glassy SnO2, reaction Sn-O + NH3 → Sn-NH2 + H-O of one molecule with one Sn-O bond, at one 2.07 Å bond picked as typical, with the attacked Sn bonded to 5 O, and the leaving O to 3 Sn at angles of 113° and 128° to the bond by r2SCAN on r2SCAN+rVV10 geometries (remark: barely checked against measurements; a learned potential made the glass; other bonds change too; probably about 0.2 eV too low, to judge by coupled cluster on molecules; the search is unsure in glasses with a metal; the attacked bond doesn't fully break; includes a lasting rearrangement of the glass) => TS energy (relative to the isolated molecule and bare glass) 3.30 eV
β-Si3N4 (0001) with surface densities of 6.0 nm⁻² for NH2 and 6.0 nm⁻² for NH, N atom (in a molecule with no bond to the surface; bonded to 2 C and Hf; one of 3 alike) of intact adsorbed HfCp(NMe2)3, coverage 0.67 per nm² by r2SCAN on r2SCAN+rVV10 geometries => ground-state q_Bader(N) -1.30 e, final-state Bader charge of N, including the core-hole charge -1.20 e, extra electrons in the adsorbate's Bader volumes with the core hole relative to the ground state (overestimate of charge transfer) 0.05, spread of the N 1s initial-state shifts across like atoms (highest minus lowest) 0.23 eV
dissociation of adsorbed SiH3CH3 into adsorbed CH3 and SiH3 on Si-terminated CoSi2(111) with 5.4 preadsorbed Co atoms per nm², 1.12 nm² cell by RPBE//rev-vdW-DF2 (remark: an adsorbed state may be short-lived; it may split as it lands; only an estimate, as no saddle converged) => forward activation barrier from the adsorbed reactant 0.78 eV
ordered Hf0.5Zr0.5O2 (Pc, No. 7), vacancy–Si defect pair (V_O–Si_Hf), on the O site with 2 Hf + 1 Zr neighbours at a mean 2.11 Å, net spin 0 μB at charge 0 and 1 μB at charge -1, in a metastable form at charge 0 by r2SCAN (remark: one vibration describes it poorly; from an extrapolated curve; such values missed their lab check) => HR factor, q = -1, starting at the q = 0 geometry 30
Al2O3/4H-SiC(0001) interface, Al atom (bonded to 5 O at 1.86 to 2.02 Å; 2.9 Å from the defect's centre; 4.3 Å into the amorphous Al2O3 from the interface at the C face (000-1) of 4H-SiC) at an O vacancy (charge +2; 5.3 Å into the amorphous Al2O3 from the interface at the C face (000-1) of 4H-SiC) in a stack by HSE06 (remark: one small model of the interface; includes a wider rearrangement of the stack) => ground-state Al partial charge from intrinsic atomic orbitals 1.33 e
amorphous In-Ga oxide (In:Ga = 2:1), Ga atom (bonded to 5 O; 3.96 Å from the defect) at an O vacancy holding one H (charge +1; as H on metal; the missing O was bonded to 3 In and 1 Ga; nearest metals In at 2.2 Å, In at 2.2 Å, In at 2.2 Å, Ga at 2.3 Å and Ga at 4.0 Å) by r2SCAN (remark: not checked against measurements; a learned potential made the glass; without the cell's charged background, about 0.2 eV higher per unit of positive charge; with the core hole its sign may differ) => initial-state Ga 1s core-level binding energy shift relative to the Ga average in the defect-free film -0.17 eV, Ga 1s BE shift (initial state only, same atom, defective minus pristine) 0.05 eV
zinc blende Si0.5Ge0.5 (F-43m, No. 216), O–O defect pair (O_i–O_i), an ordered alloy, charge 0, Cs symmetry, atom: one of the defect's two O, with 1 Si and 1 Ge as neighbours by r2SCAN => largest principal self-force constant with all other atoms frozen 44.4 eV/Å², on-site force constant along the intermediate principal axis (all other atoms fixed) 10.5 eV/Å², self-force constant along the softest principal axis with the rest of the lattice frozen 2.03 eV/Å²
Hf0.5Zr0.5O2 with the monoclinic P21/c structure and dual cation substitution by Ba (6.25%) and W (6.25%), stress-free, one quasi-random Hf14Zr14Ba2W2O64 cell by r2SCAN (remark: not checked against measurements) => pseudocubic short-axis length 5.164 angstrom, intermediate axis length of the pseudocubic unit cell 5.218 angstrom, maximum pseudocubic lattice parameter 5.453 angstrom